First-principles data

hybrid DFT (HSE06) predicts that silver replacing aluminum (AgAl) in In$_3$AlAs$_4$ [P$\bar{4}$3m] (alloy with an ordered atomic arrangement) (remark: spin-orbit coupling matters here, and is left out; less sure for a partly filled d or f shell) has a charge-state transition level (−1/−2) referenced to the VBM of 0.50 eV and a charge-state transition level (−1/−2) under the CBM of 0.54 eV.
r2SCAN with HSE06 band edges + a polaron self-interaction correction gives barium replacing cadmium (BaCd) in hawleyite (CdS) (remark: may be too deep; a charge may not be stable) a charge-state transition level (+1/0) referenced to the VBM of 0.11 eV and a donor ionization energy (+1/0) of 2.00 eV.
hybrid DFT (HSE06) predicts that a gold interstitial defect (Au$_\text{i}$) in Al$_7$BN$_8$ [Cm] (alloy with an ordered atomic arrangement) (remark: a lower state may be missing; spin-orbit coupling matters here, and is left out; less sure for a partly filled d or f shell; a charge may not be stable; the host's gap may be too narrow; this method missed its lab check) has a charge-state transition level (−1/−2) referenced to the VBM of 4.46 eV and a charge-state transition level (−1/−2) under the CBM of 0.59 eV.
DD-RSH-CAM gives interstitial Fe in MgAl2O4 spinel [Fd-3m] (remark: a lower state may be missing; less sure for a partly filled d or f shell; a charge may not be stable; the host's gap may be too wide; this method missed its lab check) a charge-state transition level (−1/−2) referenced to the VBM of 9.02 eV and a charge-state transition level (−1/−2) under the CBM of 0.21 eV.